Crystal  Space group  Theory  Result
MnTe6Ti2  C2/m, No. 12  r2SCAN + SOC  magnetic anisotropy constant 0.33 MJ/m³; magnetic anisotropy energy 0.51 meV per magnetic atom; spin magnetisation 0.16 T
MgO8V4  Pm, No. 6  r2SCAN+U  gap slope with pressure 17.8 meV/GPa; theoretical gap slope with log volume -2.07 eV; theoretical least direct gap slope with log volume -0.59 eV; log moment slope with log volume 0.13; hydrostatic bulk modulus 116 GPa
Ge4La2Pd3Ti  P-4m2, No. 115  DFT (r2SCAN)  reflectance (450 nm) 47 %; reflectance (550 nm) 51 %; reflectance (633 nm) 53 %; reflectance (650 nm) 54 %
AsBa4OP  Cmcm, No. 63  hybrid DFT (HSE06)  theoretical band gap 1.26 eV
S6Sn2Tl3U  C2/m, No. 12  r2SCAN+rVV10  field gradient Vzz (Sn) -0.67 ×10²¹ V/m²; field gradient's asymmetry (Sn) 0.07
CaPbS4Sn2  P2/m, No. 10  r2SCAN+rVV10 shifted to the HSE06 gap  refractive index at 589 nm (along b) 4.10; refractive index at 589 nm (at 49° from a) 4.19; refractive index at 589 nm (at 30° from c) 4.23
cubic Ca2Sn  -  r2SCAN shifted to the HSE06 gap  direct absorption at 589 nm 32 per μm; efficiency of an ideal solar cell 0.5 μm thick by direct absorption 27.0 %
Al2NiZr  Pnma, No. 62  DFT (r2SCAN)  mean Bader charge (Zr) 1.34 e; mean Bader charge (Ni) -3.13 e; mean Bader charge (Al) 0.89 e
C40H28MnN2O6  P-1, No. 2  r2SCAN+rVV10  distance to the next valence band of its spin 0.17 eV; distance to the valence top of the other spin 0.93 eV
AgO12P3Ti2  R-3c, No. 167  DFT (r2SCAN)  field gradient Vzz (P) 0.75 ×10²¹ V/m²; field gradient's asymmetry (P) 0.23
Co2V2Y  I4/mmm, No. 139  DFT (r2SCAN)  mean Bader basin volume (Y) 14.9 Å³; mean Bader basin volume (V) 12.1 Å³; mean Bader basin volume (Co) 19.0 Å³
C16H32Co3N6O16S2  P-1, No. 2  r2SCAN+rVV10  mean Bader charge (N) -1.12 e; mean Bader charge (H) 0.16 e; mean Bader charge (Co) 1.41 e; mean Bader charge (C) 0.66 e; mean Bader charge (O) -1.33 e; mean Bader charge (S) 4.06 e